Relaxed structures from a DFT study of Pb on Zn's site in MgZnSe2 (P-4m2)

They can include metastable forms and reference structures, such as a clean host or a free molecule. Learned potentials proposed many of the starting structures, and made any amorphous part.

A periodic cell (Mg12PbSe24Zn11, charge +2), relaxed in r2SCAN+rVV10 with forces of up to 0.13 eV/Å left:
48
Lattice="-4.0806 -8.1612 -5.8158 4.0806 -8.1612 5.8158 -8.1612 4.0806 5.8158" pbc="T T T"
Zn -6.248 -6.126 -2.833
Se -2.073 -12.259 -1.533
Se -6.117 -8.163 -1.525
Se -6.094 -4.069 -1.54
Se -2.039 -8.304 -1.435
Se -2.037 -3.945 -1.43
Mg -8.156 -4.16 -0.077
Mg -8.154 -8.167 0.009
Mg -4.166 -8.165 0.08
Mg -4.158 -4.083 0.085
Se -0.166 -14.283 1.426
Se -7.988 -2.036 1.434
Se -4.079 -10.218 1.534
Se -0.015 -10.221 1.535
Se -8.15 -6.114 1.526
Se -4.075 -6.122 1.548
Se -0.013 -6.117 1.548
Se -4.053 -2.017 1.531
Se -0.014 -2.016 1.535
Zn -10.195 -6.236 2.826
Zn -6.129 -10.204 2.884
Zn -2.061 -10.183 2.905
Zn -6.115 -6.128 2.913
Zn -2.043 -6.108 2.931
Zn -2.039 -2.055 2.94
Pb -10.197 -2.043 2.886
Zn -5.989 -2.037 3.008
Se -6.116 -12.238 4.268
Se -6.122 -8.173 4.272
Se -2.024 -8.162 4.274
Se 2.015 -8.146 4.281
Se -6.12 -4.091 4.293
Se -2.051 -4.079 4.294
Se -6.116 0.017 4.293
Mg -8.169 -8.079 5.727
Mg -4.073 -8.073 5.733
Mg -0.013 -8.151 5.815
Mg -4.074 -4.073 5.823
Mg -0.026 -4.075 5.815
Mg -8.074 -4.072 5.892
Mg -8.072 -0.003 5.892
Se -4.081 -6.125 7.343
Se -0.019 -6.118 7.332
Se -4.086 -2.038 7.342
Zn -2.044 -6.118 8.716
Zn -6.119 -6.016 8.652
Zn -6.113 -2.039 8.704
Mg -4.083 -4.161 11.54

A periodic cell (Mg12PbSe24Zn11), relaxed in r2SCAN+rVV10:
48
Lattice="-4.0806 -8.1612 -5.8158 4.0806 -8.1612 5.8158 -8.1612 4.0806 5.8158" pbc="T T T"
Zn -6.242 -6.152 -2.942
Se -2.091 -12.284 -1.565
Se -6.085 -4.125 -1.577
Se -6.119 -8.141 -1.5
Se -2.04 -8.467 -1.272
Se -2.049 -3.76 -1.276
Mg -8.114 -4.137 -0.075
Mg -8.162 -8.154 0.011
Mg -4.138 -8.2 0.093
Mg -4.156 -4.012 0.08
Mg 0.045 -4.004 0.087
Se -0.317 -14.297 1.298
Se -7.774 -2.039 1.275
Se 0.006 -10.277 1.538
Se -8.141 -6.111 1.532
Se -4.08 -6.102 1.524
Se 0.005 -6.111 1.477
Se -4.12 -10.251 1.572
Se -3.994 -1.981 1.579
Se 0.056 -1.966 1.573
Zn -6.15 -10.224 2.94
Zn -2.047 -10.22 2.896
Zn 2.017 -10.138 2.897
Zn -10.164 -6.182 2.915
Zn -6.104 -6.116 2.918
Zn -2.014 -6.092 2.868
Pb -10.168 -2.035 2.899
Zn -1.97 -2.022 2.943
Zn -6.001 -2.015 2.952
Se -2.003 -8.14 4.212
Se 1.98 -8.12 4.24
Se -6.141 -12.259 4.317
Se -6.122 -8.163 4.293
Se -6.115 -4.073 4.298
Se -2.035 -4.08 4.286
Se -6.135 0.016 4.322
Mg 4.004 -8.214 5.735
Mg -8.216 -8.137 5.728
Mg -4.023 -8.11 5.73
Mg -0.02 -8.161 5.807
Mg -4.07 -4.083 5.813
Mg -0.008 -4.091 5.82
Mg -8.097 -4.139 5.891
Se -4.121 -6.13 7.328
Se -0.114 -6.131 7.332
Se -4.076 -2.043 7.33
Zn -2.111 -6.124 8.735
Zn -6.129 -2.038 8.683

A periodic cell (Mg12PbSe24Zn11, charge +1, atomic moments summing to 0.7 μB), relaxed in r2SCAN+rVV10:
48
Lattice="-4.0806 -8.1612 -5.8158 4.0806 -8.1612 5.8158 -8.1612 4.0806 5.8158" pbc="T T T"
Zn -6.244 -6.14 -2.893
Se -6.092 -4.096 -1.558
Se -2.083 -12.274 -1.545
Se -6.12 -8.152 -1.51
Se -2.034 -8.4 -1.337
Se -2.04 -3.831 -1.34
Mg -8.139 -4.152 -0.074
Mg -8.159 -8.158 0.013
Mg -4.152 -8.184 0.087
Mg -4.158 -4.05 0.081
Se -0.264 -14.288 1.345
Se -7.866 -2.039 1.346
Se -4.104 -10.239 1.55
Se -0.008 -10.25 1.533
Se -8.145 -6.113 1.532
Se -4.077 -6.113 1.535
Se 0 -6.114 1.512
Se -4.019 -1.999 1.548
Se 0.022 -1.989 1.559
Zn -6.141 -10.215 2.912
Zn -2.059 -10.204 2.896
Zn -10.177 -6.202 2.884
Zn -6.107 -6.121 2.915
Zn -2.026 -6.102 2.896
Pb -10.188 -2.036 2.888
Zn -2.004 -2.038 2.945
Zn -5.993 -2.027 2.974
Se -2.014 -8.153 4.242
Se -6.132 -12.248 4.294
Se -6.12 -8.168 4.281
Se 1.996 -8.129 4.263
Se -6.112 -4.082 4.295
Se -2.042 -4.083 4.29
Se -6.123 0.015 4.308
Mg -8.191 -8.108 5.725
Mg -4.048 -8.091 5.732
Mg -0.019 -8.154 5.808
Mg -4.07 -4.079 5.818
Mg -0.018 -4.087 5.817
Mg -8.077 -4.106 5.891
Mg -8.089 0.041 5.9
Se -4.102 -6.127 7.336
Se -0.071 -6.126 7.331
Se -4.079 -2.041 7.333
Zn -2.08 -6.121 8.728
Zn -6.136 -6.037 8.686
Zn -6.118 -2.037 8.691
Mg -4.123 -4.146 11.548

A periodic cell (Mg24PbSe48Zn23, charge +2), relaxed in r2SCAN+rVV10:
96
Lattice="0 8.1612 11.6317 8.1612 -12.2419 0 8.1612 12.2419 0" pbc="T T T"
Mg 8.177 -0.02 0
Mg 8.175 4.094 -0.001
Se 7.977 -10.198 1.424
Se 4.271 2.04 1.422
Se 8.156 -6.122 1.522
Se 4.091 -2.036 1.529
Se 8.164 -2.045 1.533
Se 12.242 -2.045 1.532
Se 8.188 2.037 1.51
Se 12.222 2.038 1.509
Se 4.09 6.12 1.523
Se 8.166 6.125 1.525
Se 12.243 6.125 1.527
Se 8.155 10.206 1.526
Zn 10.203 -5.983 2.824
Zn 10.203 10.057 2.826
Zn 6.108 -6.107 2.899
Zn 6.139 -2.058 2.908
Zn 10.203 -2.024 2.901
Pb 2.044 2.039 2.886
Zn 10.205 2.039 2.933
Zn 6.139 6.137 2.896
Zn 10.204 6.101 2.896
Zn 6.108 10.185 2.903
Zn 6.273 2.038 2.999
Zn 14.137 2.038 2.998
Se 6.121 -4.085 4.284
Se 10.203 -4.059 4.3
Se 6.122 -0.011 4.292
Se 10.202 0.001 4.291
Se 14.282 -0.012 4.29
Se 6.125 4.092 4.286
Se 10.205 4.078 4.288
Se 14.282 4.091 4.287
Se 10.202 8.133 4.296
Se 6.123 8.159 4.282
Se 2.04 4.239 4.385
Se 10.198 12.08 4.385
Mg 8.151 -4.072 5.813
Mg 8.176 0.002 5.827
Mg 12.227 0.003 5.826
Mg 8.179 4.084 5.827
Mg 12.229 4.082 5.827
Mg 8.152 8.143 5.811
Mg 12.25 8.144 5.812
Mg 4.092 8.171 5.811
Mg 4.17 -0.009 5.898
Mg 4.175 4.095 5.898
Mg 16.229 4.094 5.901
Mg 8.069 12.234 5.9
Se 8.16 -2.04 7.339
Se 8.157 2.04 7.342
Se 12.251 2.039 7.343
Se 8.167 6.119 7.342
Se 12.238 6.118 7.34
Se 4.084 10.202 7.338
Se 8.173 10.177 7.343
Se 12.231 10.176 7.344
Se 8.169 -6.095 7.357
Se 4.073 2.043 7.354
Se 4.078 6.148 7.356
Se 8.174 14.285 7.357
Zn 6.121 -2.045 8.705
Zn 10.203 -2.037 8.697
Zn 6.134 2.052 8.731
Zn 10.203 2.058 8.708
Zn 2.043 6.113 8.734
Zn 6.136 6.116 8.719
Zn 10.203 6.115 8.726
Zn 14.269 6.115 8.715
Zn 6.122 10.198 8.706
Zn 10.202 10.194 8.74
Zn 6.113 14.292 8.733
Zn 10.205 14.287 8.754
Se 6.09 -0.006 10.086
Se 10.203 -0.005 10.092
Se 2.043 4.088 10.116
Se 6.12 4.085 10.106
Se 10.203 4.075 10.109
Se 14.286 4.085 10.105
Se 2.042 8.177 10.103
Se 6.154 8.167 10.089
Se 10.203 8.155 10.104
Se 14.253 8.163 10.087
Se 6.154 12.234 10.087
Se 10.203 12.239 10.101
Mg 8.143 0.094 11.539
Mg 4.103 8.07 11.545
Mg 16.3 8.07 11.543
Mg 4.098 12.334 11.541
Mg 4.088 4.071 11.626
Mg 8.161 4.096 11.62
Mg 12.244 4.096 11.62
Mg 12.228 8.142 11.629
Mg 12.23 12.257 11.63
Mg 8.157 16.313 11.624

A periodic cell (Mg24PbSe48Zn23), relaxed in r2SCAN+rVV10:
96
Lattice="0 8.1612 11.6317 8.1612 -12.2419 0 8.1612 12.2419 0" pbc="T T T"
Mg 8.163 -4.069 0.004
Mg 8.176 0.003 0.011
Mg 12.236 0.003 0.01
Se 7.864 -10.19 1.302
Se 4.405 2.05 1.29
Se 8.166 -6.109 1.527
Se 4.075 -2.058 1.533
Se 8.157 -2.032 1.532
Se 12.246 -2.033 1.534
Se 8.234 2.046 1.521
Se 12.192 2.049 1.515
Se 4.077 6.137 1.522
Se 8.157 6.104 1.508
Se 12.25 6.111 1.508
Se 8.17 10.183 1.54
Zn 6.12 -6.117 2.898
Zn 10.203 -5.957 2.893
Zn 6.119 -2.042 2.914
Zn 10.203 -1.967 2.901
Zn 6.226 2.043 2.916
Zn 10.216 2.039 2.928
Zn 14.196 2.04 2.913
Pb 2.053 2.063 2.944
Zn 6.123 6.121 2.897
Zn 10.201 6.055 2.875
Zn 10.204 10.051 2.916
Zn 6.123 10.195 2.917
Se 6.121 -4.082 4.29
Se 10.199 -3.962 4.304
Se 6.121 0.003 4.292
Se 10.204 0.025 4.318
Se 14.284 0.002 4.291
Se 6.122 4.083 4.286
Se 10.205 4.061 4.294
Se 14.289 4.084 4.278
Se 10.2 8.038 4.293
Se 6.119 8.152 4.293
Se 2.041 4.479 4.513
Se 10.198 11.877 4.513
Mg 8.158 -4.071 5.818
Mg 8.157 -0.001 5.825
Mg 12.247 -0.001 5.827
Mg 8.166 4.071 5.805
Mg 12.244 4.076 5.805
Mg 8.161 8.144 5.815
Mg 12.239 8.14 5.813
Mg 4.078 8.173 5.821
Mg 4.128 -0.058 5.885
Mg 4.131 4.162 5.876
Mg 16.275 4.165 5.871
Mg 8.111 12.187 5.888
Se 8.163 -2.037 7.35
Se 8.163 2.044 7.337
Se 12.243 2.045 7.334
Se 4.07 2.059 7.304
Se 8.176 6.099 7.331
Se 12.232 6.1 7.336
Se 8.181 14.304 7.3
Se 8.148 -6.066 7.396
Se 4.11 6.179 7.399
Se 8.136 10.147 7.386
Se 12.265 10.145 7.381
Se 4.079 10.206 7.357
Zn 6.135 -2.055 8.743
Zn 10.199 -2.04 8.725
Zn 10.202 2.046 8.716
Zn 6.107 2.063 8.69
Zn 2.048 6.128 8.742
Zn 6.167 6.114 8.731
Zn 10.204 6.113 8.727
Zn 14.254 6.121 8.726
Zn 10.201 10.185 8.724
Zn 6.143 14.31 8.682
Zn 10.204 14.288 8.711
Zn 6.105 10.185 8.752
Se 6.159 12.279 10.045
Se 6.081 0.031 10.053
Se 10.195 0.008 10.102
Se 2.044 4.075 10.107
Se 6.128 4.075 10.106
Se 10.203 4.077 10.113
Se 14.286 4.077 10.099
Se 6.163 8.131 10.095
Se 10.206 8.147 10.11
Se 14.248 8.142 10.097
Se 2.038 8.169 10.123
Se 10.202 12.245 10.08
Mg 8.111 0.068 11.558
Mg 4.088 4.074 11.627
Mg 12.251 4.094 11.629
Mg 4.121 8.097 11.58
Mg 16.285 8.099 11.588
Mg 8.163 12.232 11.611
Mg 12.236 12.24 11.612
Mg 4.124 12.311 11.55
Mg 8.161 16.315 11.627

A periodic cell (Mg24PbSe48Zn23, charge +1, atomic moments summing to 0.7 μB), relaxed in r2SCAN+rVV10:
96
Lattice="0 8.1612 11.6317 8.1612 -12.2419 0 8.1612 12.2419 0" pbc="T T T"
Mg 4.088 -4.09 0.001
Mg 8.168 -4.072 -0.001
Mg 12.246 -4.073 -0.001
Mg 8.174 -0.001 0.008
Mg 12.227 -0.009 0.002
Mg 8.16 8.16 0.003
Se 7.89 -10.194 1.348
Se 4.361 2.045 1.345
Se 8.159 -6.122 1.523
Se 4.079 -2.042 1.532
Se 8.157 -2.037 1.528
Se 12.241 -2.039 1.529
Se 8.211 2.049 1.513
Se 12.198 2.042 1.51
Se 4.077 6.119 1.523
Se 8.153 6.118 1.521
Se 12.239 6.112 1.518
Se 8.155 10.201 1.536
Zn 6.11 -6.118 2.896
Zn 10.197 -5.986 2.872
Zn 6.127 -2.048 2.907
Zn 10.199 -2.003 2.895
Pb 2.049 2.043 2.89
Zn 10.205 2.04 2.935
Zn 14.157 2.041 2.949
Zn 6.122 6.127 2.9
Zn 10.194 6.082 2.887
Zn 10.2 10.072 2.878
Zn 6.108 10.195 2.915
Zn 6.253 2.045 2.954
Se 6.112 -4.086 4.28
Se 10.193 -4.016 4.304
Se 6.123 0 4.292
Se 10.2 0.01 4.302
Se 14.28 0 4.294
Se 6.128 4.087 4.291
Se 10.202 4.071 4.291
Se 14.284 4.086 4.29
Se 10.19 8.092 4.294
Se 6.113 8.156 4.286
Se 2.046 4.349 4.458
Se 10.197 11.986 4.462
Mg 8.141 -4.07 5.812
Mg 8.166 0 5.825
Mg 12.233 0.006 5.827
Mg 8.175 4.08 5.822
Mg 12.235 4.082 5.817
Mg 8.145 8.142 5.814
Mg 12.236 8.142 5.807
Mg 4.076 8.172 5.814
Mg 4.152 -0.028 5.897
Mg 4.16 4.127 5.897
Mg 16.255 4.124 5.892
Mg 8.083 12.218 5.899
Se 8.155 -2.04 7.342
Se 8.16 2.041 7.34
Se 12.246 2.047 7.342
Se 4.071 2.052 7.337
Se 8.176 6.11 7.343
Se 12.237 6.113 7.339
Se 4.076 10.205 7.342
Se 8.177 14.297 7.343
Se 8.16 -6.079 7.376
Se 4.101 6.165 7.382
Se 8.153 10.164 7.359
Se 12.238 10.16 7.359
Zn 6.121 -2.051 8.717
Zn 10.197 -2.035 8.704
Zn 6.12 2.059 8.712
Zn 10.203 2.055 8.711
Zn 2.052 6.122 8.742
Zn 6.16 6.114 8.734
Zn 10.208 6.114 8.732
Zn 14.264 6.119 8.717
Zn 6.11 10.19 8.718
Zn 10.195 10.19 8.735
Zn 6.125 14.309 8.716
Zn 10.204 14.288 8.743
Se 6.078 0.011 10.064
Se 10.197 0.001 10.093
Se 2.043 4.085 10.117
Se 6.128 4.078 10.111
Se 10.207 4.076 10.112
Se 14.287 4.087 10.108
Se 2.04 8.179 10.111
Se 6.161 8.156 10.093
Se 10.2 8.151 10.107
Se 14.244 8.151 10.087
Se 10.194 12.241 10.095
Se 6.154 12.256 10.063
Mg 8.121 0.077 11.539
Mg 4.11 12.319 11.542
Mg 4.114 8.084 11.559
Mg 16.287 8.087 11.557
Mg 12.226 12.245 11.621
Mg 8.161 12.253 11.621

A periodic cell (Mg12PbSe24Zn11, charge +2), relaxed in HSE06 with forces of up to 0.12 eV/Å left:
48
Lattice="-4.0806 -8.1612 -5.8158 4.0806 -8.1612 5.8158 -8.1612 4.0806 5.8158" pbc="T T T"
Zn -6.243 -6.125 -2.83
Se -2.07 -12.254 -1.523
Se -6.12 -8.166 -1.517
Se -6.099 -4.065 -1.529
Se -2.038 -8.283 -1.439
Se -2.036 -3.961 -1.437
Mg -8.162 -4.163 -0.074
Mg -8.156 -8.169 0.011
Mg -4.167 -8.161 0.079
Mg -4.159 -4.089 0.085
Se -0.134 -14.282 1.429
Se -8.017 -2.036 1.439
Se -4.08 -10.217 1.523
Se -0.021 -10.219 1.52
Se -8.148 -6.116 1.52
Se -4.073 -6.124 1.547
Se -0.008 -6.119 1.542
Se -4.06 -2.021 1.52
Se -0.016 -2.02 1.525
Zn -10.196 -6.234 2.823
Zn -6.131 -10.203 2.879
Zn -2.063 -10.181 2.904
Zn -6.115 -6.126 2.913
Zn -2.038 -6.111 2.933
Zn -2.042 -2.056 2.936
Pb -10.201 -2.044 2.892
Zn -5.992 -2.037 3.009
Se -6.117 -12.234 4.272
Se -6.123 -8.174 4.274
Se -2.027 -8.164 4.289
Se 2.018 -8.15 4.291
Se -6.12 -4.092 4.3
Se -2.052 -4.08 4.301
Se -6.115 0.019 4.299
Mg -8.165 -8.079 5.726
Mg -4.08 -8.07 5.735
Mg -0.011 -8.151 5.817
Mg -4.076 -4.073 5.824
Mg -0.025 -4.076 5.815
Mg -8.073 -4.07 5.889
Mg -8.069 -0.006 5.89
Se -4.078 -6.124 7.337
Se -0.011 -6.116 7.326
Se -4.087 -2.04 7.332
Zn -6.123 -6.013 8.642
Zn -2.04 -6.115 8.715
Zn -6.109 -2.039 8.708
Mg -4.078 -4.162 11.542

A periodic cell (Mg12PbSe24Zn11, charge +1, net moment 1 μB), relaxed in HSE06:
48
Lattice="-4.0806 -8.1612 -5.8158 4.0806 -8.1612 5.8158 -8.1612 4.0806 5.8158" pbc="T T T"
Zn -6.241 -6.139 -2.888
Se -6.09 -4.095 -1.551
Se -2.081 -12.27 -1.541
Se -6.118 -8.153 -1.507
Se -2.034 -8.38 -1.349
Se -2.038 -3.851 -1.349
Mg -8.137 -4.15 -0.074
Mg -8.157 -8.161 0.011
Mg -4.15 -8.184 0.085
Mg -4.152 -4.052 0.081
Se -0.245 -14.287 1.352
Se -7.896 -2.039 1.357
Se -4.1 -10.237 1.546
Se -0.008 -10.246 1.529
Se -8.146 -6.114 1.525
Se -4.076 -6.115 1.532
Se -0.001 -6.115 1.51
Se -4.029 -2.002 1.544
Se 0.019 -1.993 1.551
Zn -6.14 -10.214 2.909
Zn -2.056 -10.204 2.9
Zn -10.179 -6.201 2.878
Zn -6.109 -6.12 2.913
Zn -2.026 -6.103 2.9
Pb -10.193 -2.036 2.892
Zn -2.009 -2.039 2.941
Zn -6 -2.026 2.974
Se -2.015 -8.154 4.25
Se -6.13 -12.246 4.297
Se -6.12 -8.167 4.284
Se 2 -8.133 4.268
Se -6.113 -4.081 4.298
Se -2.043 -4.082 4.293
Se -6.122 0.016 4.311
Mg -8.189 -8.107 5.726
Mg -4.049 -8.093 5.734
Mg -0.017 -8.154 5.81
Mg -4.07 -4.079 5.818
Mg -0.019 -4.087 5.817
Mg -8.08 -4.104 5.889
Mg -8.089 0.037 5.897
Se -4.101 -6.127 7.332
Se -0.064 -6.125 7.329
Se -4.081 -2.041 7.33
Zn -2.077 -6.12 8.725
Zn -6.135 -6.038 8.683
Zn -6.118 -2.038 8.695
Mg -4.118 -4.145 11.549

A periodic cell (Mg12PbSe24Zn11), relaxed in HSE06 with forces of up to 0.14 eV/Å left:
48
Lattice="-4.0806 -8.1612 -5.8158 4.0806 -8.1612 5.8158 -8.1612 4.0806 5.8158" pbc="T T T"
Zn -6.234 -6.154 -2.942
Se -2.091 -12.279 -1.566
Se -6.082 -4.127 -1.574
Se -6.115 -8.142 -1.495
Se -2.037 -8.437 -1.283
Se -2.045 -3.789 -1.286
Mg -8.113 -4.132 -0.074
Mg -8.16 -8.154 0.011
Mg -4.132 -8.199 0.092
Mg -4.149 -4.013 0.078
Mg 0.043 -4.006 0.084
Se -0.298 -14.297 1.309
Se -7.802 -2.04 1.288
Se 0.006 -10.277 1.535
Se -8.142 -6.109 1.528
Se -4.081 -6.102 1.521
Se 0.003 -6.111 1.474
Se -4.12 -10.252 1.571
Se -4 -1.981 1.579
Se 0.056 -1.967 1.57
Zn -6.15 -10.223 2.939
Zn -2.047 -10.222 2.898
Zn 2.016 -10.151 2.9
Zn -10.164 -6.17 2.918
Zn -6.106 -6.115 2.917
Zn -2.016 -6.091 2.868
Pb -10.174 -2.033 2.896
Zn -6.011 -2.014 2.949
Zn -1.973 -2.021 2.944
Se -2.003 -8.139 4.213
Se 1.982 -8.126 4.239
Se -6.142 -12.257 4.321
Se -6.122 -8.163 4.297
Se -6.115 -4.073 4.301
Se -2.034 -4.08 4.288
Se -6.134 0.016 4.324
Mg 4.004 -8.208 5.739
Mg -8.216 -8.142 5.732
Mg -4.022 -8.116 5.732
Mg -0.02 -8.16 5.806
Mg -4.068 -4.083 5.812
Mg -0.008 -4.092 5.821
Mg -8.099 -4.137 5.889
Se -4.122 -6.132 7.325
Se -0.11 -6.132 7.331
Se -4.077 -2.043 7.328
Zn -2.109 -6.123 8.732
Zn -6.131 -2.039 8.683

A periodic cell (Mg12PbSe24Zn11, charge +2), relaxed in DD-RSH-CAM:
48
Lattice="-4.0806 -8.1612 -5.8158 4.0806 -8.1612 5.8158 -8.1612 4.0806 5.8158" pbc="T T T"
Zn -6.244 -6.124 -2.827
Se -2.068 -12.253 -1.505
Se -6.121 -8.167 -1.505
Se -6.1 -4.062 -1.513
Se -2.041 -8.278 -1.428
Se -2.038 -3.965 -1.426
Mg -8.163 -4.164 -0.073
Mg -8.155 -8.169 0.01
Mg -4.17 -8.161 0.078
Mg -4.16 -4.09 0.085
Se -0.128 -14.282 1.419
Se -8.025 -2.036 1.428
Se -4.078 -10.215 1.505
Se -0.024 -10.216 1.506
Se -8.148 -6.118 1.505
Se -4.07 -6.125 1.532
Se -0.008 -6.119 1.531
Se -4.064 -2.023 1.503
Se -0.021 -2.024 1.509
Zn -10.198 -6.236 2.821
Zn -6.13 -10.203 2.875
Zn -2.064 -10.18 2.906
Zn -6.114 -6.127 2.912
Zn -2.038 -6.113 2.937
Zn -2.047 -2.057 2.935
Pb -10.198 -2.041 2.895
Zn -5.992 -2.037 3.01
Se -6.115 -12.233 4.284
Se -6.122 -8.175 4.287
Se -2.028 -8.166 4.307
Se 2.019 -8.151 4.31
Se -6.119 -4.094 4.314
Se -2.052 -4.081 4.316
Se -6.114 0.021 4.312
Mg -8.162 -8.078 5.727
Mg -4.081 -8.069 5.737
Mg -0.011 -8.151 5.819
Mg -4.074 -4.074 5.823
Mg -0.025 -4.076 5.814
Mg -8.073 -4.068 5.888
Mg -8.068 -0.009 5.888
Se -4.076 -6.122 7.323
Se -0.005 -6.115 7.309
Se -4.088 -2.04 7.317
Zn -6.124 -6.01 8.64
Zn -2.035 -6.114 8.711
Zn -6.109 -2.039 8.712
Mg -4.075 -4.164 11.543

A periodic cell (Mg12PbSe24Zn11, charge +1, net moment 1 μB), relaxed in DD-RSH-CAM:
48
Lattice="-4.0806 -8.1612 -5.8158 4.0806 -8.1612 5.8158 -8.1612 4.0806 5.8158" pbc="T T T"
Zn -6.237 -6.139 -2.887
Se -2.08 -12.267 -1.525
Se -6.118 -8.154 -1.493
Se -6.09 -4.094 -1.535
Se -2.035 -8.367 -1.341
Se -2.038 -3.864 -1.342
Mg -8.138 -4.149 -0.072
Mg -8.157 -8.161 0.011
Mg -4.149 -8.183 0.083
Mg -4.151 -4.054 0.079
Se -0.232 -14.287 1.345
Se -7.909 -2.04 1.349
Se -4.099 -10.236 1.53
Se -0.009 -10.245 1.513
Se -8.146 -6.114 1.511
Se -4.075 -6.115 1.517
Se -0.001 -6.115 1.496
Se -4.032 -2.003 1.528
Se 0.017 -1.994 1.536
Zn -6.14 -10.214 2.909
Zn -2.056 -10.203 2.9
Zn -10.18 -6.197 2.878
Zn -6.109 -6.121 2.914
Zn -2.027 -6.104 2.901
Pb -10.193 -2.035 2.891
Zn -2.012 -2.039 2.94
Zn -6.004 -2.025 2.973
Se -6.128 -12.246 4.311
Se -6.12 -8.168 4.299
Se -2.016 -8.155 4.266
Se 2.001 -8.136 4.284
Se -6.113 -4.082 4.312
Se -2.044 -4.082 4.308
Se -6.121 0.017 4.325
Mg -8.188 -8.109 5.728
Mg -4.05 -8.095 5.736
Mg -0.017 -8.153 5.81
Mg -4.07 -4.079 5.818
Mg -0.02 -4.087 5.817
Mg -8.082 -4.102 5.887
Mg -8.091 0.035 5.895
Se -4.1 -6.127 7.317
Se -0.06 -6.124 7.314
Se -4.082 -2.042 7.315
Zn -2.075 -6.119 8.723
Zn -6.135 -6.042 8.683
Zn -6.118 -2.038 8.697
Mg -4.116 -4.144 11.552

A periodic cell (Mg12PbSe24Zn11), relaxed in DD-RSH-CAM:
48
Lattice="-4.0806 -8.1612 -5.8158 4.0806 -8.1612 5.8158 -8.1612 4.0806 5.8158" pbc="T T T"
Zn -6.235 -6.154 -2.939
Se -6.08 -4.125 -1.559
Se -2.093 -12.278 -1.549
Se -6.115 -8.144 -1.479
Se -2.038 -8.44 -1.264
Se -2.044 -3.784 -1.266
Mg -8.112 -4.133 -0.075
Mg -8.159 -8.154 0.011
Mg -4.133 -8.2 0.094
Mg -4.149 -4.014 0.08
Mg 0.046 -4.007 0.086
Se -0.307 -14.297 1.288
Se -7.797 -2.04 1.268
Se 0.006 -10.277 1.521
Se -8.142 -6.11 1.513
Se -4.082 -6.102 1.508
Se 0.004 -6.112 1.463
Se -4.119 -10.253 1.556
Se -4.003 -1.98 1.561
Se 0.052 -1.967 1.555
Zn -6.15 -10.223 2.939
Zn -2.047 -10.221 2.898
Zn 2.018 -10.152 2.9
Zn -10.165 -6.168 2.918
Zn -6.107 -6.115 2.917
Zn -2.016 -6.091 2.869
Pb -10.175 -2.032 2.893
Zn -6.013 -2.014 2.949
Zn -1.976 -2.022 2.944
Se -2.002 -8.14 4.227
Se -6.14 -12.258 4.333
Se -6.122 -8.163 4.31
Se 1.981 -8.127 4.255
Se -6.115 -4.073 4.316
Se -2.035 -4.08 4.304
Se -6.132 0.018 4.339
Mg 4.005 -8.21 5.737
Mg -8.216 -8.141 5.73
Mg -4.021 -8.115 5.729
Mg -0.02 -8.159 5.805
Mg -4.068 -4.083 5.812
Mg -0.01 -4.093 5.821
Mg -8.098 -4.137 5.89
Se -4.119 -6.132 7.308
Se -0.107 -6.131 7.314
Se -4.077 -2.043 7.313
Zn -2.106 -6.123 8.731
Zn -6.13 -2.038 8.684
